Crystal, Symmetry, Method, "Electrons per atom (filled shells, Ti 3d)", "Band centre from the valence band top (filled shells, Ti 3d) [eV]", "Electrons per atom (filled shells, V 3d)", "Band centre from the valence band top (filled shells, V 3d) [eV]", "Electrons per atom (filled shells, O 2p)", "Band centre from the valence band top (filled shells, O 2p) [eV]"
Ti2VO4, "Fdd2, #43", r2SCAN+U, 2.2, -3.67, 3.5, -1.75, 5.0, -5.54